[r²SCAN] RuSi (ruthenium monosilicide) in Pm-3m, constant hydrostatic P = −2 GPa, tension ∥ [100], other σ_ij relaxed, σ and ε referenced to the state under P alone (remark: past the first instability in r2SCAN): shortest Ru-Ru distance (among the unstrained crystal's neighbours, at the highest stress) = 2.84 Å, longest Ru-Ru distance (among the unstrained crystal's neighbours, at the highest stress) = 3.24 Å, shortest Si-Si distance (among the unstrained crystal's neighbours, at the highest stress) = 2.84 Å, longest Si-Si distance (among the unstrained crystal's neighbours, at the highest stress) = 3.24 Å, shortest Ru-Si distance (among the unstrained crystal's neighbours, at the highest stress) = 2.58 Å, longest Ru-Si distance (among the unstrained crystal's neighbours, at the highest stress) = 2.58 Å